Simulation summary

[DFT-PBEsol] MgVF6 (R-3): E_f = -3.12 eV/atom